DFT results

## amorphous Nb2O5 network, reaction Nb-O + NH3 → Nb-NH2 + H-O of one molecule with one Nb-O bond, transition structure for scission of a representative 2.05 Å bond in a 110° Nb–O–Nb bridge, target Nb bound to 7 O, departing O to 2 Nb
r2SCAN+rVV10 results
remark: a learned potential made the glass; other bonds change too; the attacked bond doesn't fully break
atoms-in-molecules (AIM) charge on the Nb undergoing attack: 2.84 e
leaving O Bader charge: -1.15 e
Bader effective charge of the N atom originating from the molecule: -1.38 e
Bader charge of the transferred hydrogen: 0.54 e